{"compound": "MgHfRh2", "space_group": "P4/mmm", "method": "r2SCAN", "lightness (L*)": 76, "CIELAB a*": 3, "b* (CIELAB color)": 12, "C*ab": 12}
{"compound": "orthorhombic intermetallic BaCu2Ga5", "space_group": "Immm, no. 71", "method": "r2SCAN", "lightness (L*)": 85, "CIELAB a*": 0.00, "b* (CIELAB color)": 0.00, "C*ab": 0.00}